DFT results

Formula, Case, Method, Remark, out-of-plane E-field in the film (negative if depolarizing) [MV/cm]
short-circuited Pt(001)/BaTiO3(001)/Pt(001) capacitor with a tetragonal P4mm film, "17 cation planes thick, ending in BaO, fcc Pt strained to fit the film, abrupt single-domain model, with La in place of all the outermost cations at its top interface, polarized away from the top interface", PBEsol on r2SCAN+rVV10 geometries, not checked against measurements, 0.5